Simulation summary

Q: What does MEAM (force field) give for CoCu (P3m1) (-1% biaxial strain in the (0001) plane)?
A: The total energy per atom referenced to zero strain is 2.306 meV atom⁻¹ and the average in-plane stress (σxx + σyy)/2 (tensile > 0) is -3.281 GPa.

Task: estimate the r2SCAN result for B₂AsSb (P4̄m2) ((001)-plane biaxial strain: +1%).
Answer: total energy per atom referenced to zero strain 2.478 meV atom⁻¹ and average in-plane stress (σxx + σyy)/2 (tensile > 0) 2.503 GPa

Task: estimate the PBEsol result for Zr₂CoNaF₁₁ (C2/m) (-2% uniaxial strain parallel to [010]) (remark: doubtful).
Answer: total energy per atom referenced to zero strain 2.482 meV atom⁻¹

Q: What does PET-OMat-S (machine-learned potential) give for ZrO2 (P42/nmc) (+1.12% shear strain between [110] and [001])?
A: The total energy per atom referenced to zero strain is 0.090 meV atom⁻¹ and the shear stress is 0.211 GPa.

Q: What does PET-OMat-S (machine-learned potential) give for NiCu4Zn5 (P4/mmm) (-1.6% biaxial strain in the (001) plane)?
A: The total energy per atom referenced to zero strain is 1.189 meV atom⁻¹ and the average in-plane stress (σxx + σyy)/2 (tensile > 0) is -0.868 GPa.

Task: estimate the PBEsol result for Zr₃Pb₂BaO₉ (Amm2) (+3% uniaxial strain parallel to [100]).
Answer: total energy per atom referenced to zero strain 8.561 meV atom⁻¹ and uniaxial stress (+ tensile, − compressive) 6.362 GPa

Q: What does PET-OMAD-S (machine-learned potential) give for RhIr (P4/mmm) ((001)-plane biaxial strain: -2.25%)?
A: The total energy per atom referenced to zero strain is 28.88 meV atom⁻¹ and the average in-plane stress (σxx + σyy)/2 (tensile > 0) is -14.89 GPa.

Q: What does LDA give for SnGeGaSb3Te8 (Pm) (+2.4% uniaxial strain along [010]) (remark: doubtful)?
A: The total energy per atom referenced to zero strain is 2.366 meV atom⁻¹.

Task: estimate the SevenNet-0 (machine-learned potential) result for Al₆Ni₄HfBa (P6/mmm) ((0001)-plane biaxial strain: -2.4%).
Answer: total energy per atom referenced to zero strain 12.68 meV atom⁻¹ and average in-plane stress (σxx + σyy)/2 (tensile > 0) -5.480 GPa

Q: What does PBE+D3(BJ) give for Mo₄S₃Te₅ (Pm) ((001)-plane biaxial strain: +1.5%)?
A: The total energy per atom referenced to zero strain is 5.218 meV atom⁻¹ and the average in-plane stress (σxx + σyy)/2 (tensile > 0) is 2.666 GPa.

Task: estimate the PBEsol result for ZnHgSe₂ (R3m) ((0001)-plane biaxial strain: -1%).
Answer: total energy per atom referenced to zero strain 1.738 meV atom⁻¹ and average in-plane stress (σxx + σyy)/2 (tensile > 0) -0.933 GPa

Q: What does PBE give for a 2D sheet of WSSe (ε_biax = +3% in plane) (remark: doubtful: it includes the strain energy of another functional's geometry)?
A: The total energy per atom referenced to zero strain is 1.144 meV atom⁻¹.

Task: estimate the SevenNet-l3i5+D3(BJ) (machine-learned potential) result for ZrGeSi₄N₈ (R3m) ((112̄0)-plane biaxial strain: +1%).
Answer: total energy per atom referenced to zero strain 2.840 meV atom⁻¹ and average in-plane stress (σxx + σyy)/2 (tensile > 0) 4.712 GPa

Task: estimate the PET-OMat-S (machine-learned potential) result for MnFePtNi5 (P4/mmm) (-1% biaxial strain in the (100) plane).
Answer: total energy per atom referenced to zero strain 1.307 meV atom⁻¹ and average in-plane stress (σxx + σyy)/2 (tensile > 0) -1.601 GPa

Q: What does modified Tersoff (force field) give for 4H-silicon (P6₃/mmc) (+3% biaxial strain in (112̄0), no Poisson relaxation)?
A: The total energy per atom referenced to zero strain is 25.63 meV atom⁻¹ and the average in-plane stress (σxx + σyy)/2 (tensile > 0) is 6.318 GPa.

Q: What does PBEsol give for Ga₄PAsSb₂ (Cm) ((001)-plane biaxial strain: -0.8%)?
A: The total energy per atom referenced to zero strain is 1.183 meV atom⁻¹ and the average in-plane stress (σxx + σyy)/2 (tensile > 0) is -0.965 GPa.